First-principles data

Task: estimate the PBEsol result for tetragonal TiAgCo2 [P4/mmm].
Answer: elastic modulus C12 119.5 GPa, elastic modulus C13 163.0 GPa, elastic modulus C33 264.5 GPa, elastic modulus C44 142.7 GPa, maximum local spin moment 0.594 μ_B and νH 0.281

Q: What does HSE06 give for rhombohedral RaSrSTe [R3m]?
A: The length of lattice vector a is 4.674 Å, the lattice constant c is 23.20 Å, the ρ_calc is 5.372 g/cc and the mean nearest-neighbour distance is 3.231 Å.